Simulation summary

According to r²SCAN, ScVPt6 (P4/mmm) has a modulus of the V atomic spin moment with SO coupling of 1.41 μB.
At the r²SCAN+rVV10 level, K2AgGeBr5 (Cmc21) shows an avg. Bader vol. (K) of 21.5 Å³, an avg. Bader vol. (Ag) of 23.6 Å³, an avg. Bader vol. (Ge) of 18.4 Å³ and an avg. Bader vol. (Br) of 36.9 Å³.